* the gas-phase ligand exchange Pt(MeCp)(CH3)3 + BCl3 → Pt(MeCp)(CH3)2Cl + BCl2CH3: transition-state theory with Eckart tunneling on ωB97M-V//ωB97X-D3(BJ) (remark: not checked against measurements; part of the path wasn't followed, so the barrier may be higher) log10 of the bimolecular rate constant in cm³/(molecule·s) at 100 °C (high-pressure limit) -26.1, log10 of the bimolecular rate constant in cm³/(molecule·s) at 200 °C (high-pressure limit) -24.0, log10 of the bimolecular rate constant in cm³/(molecule·s) at 300 °C (high-pressure limit) -22.6, log10 of the bimolecular rate constant in cm³/(molecule·s) at 400 °C (high-pressure limit) -21.6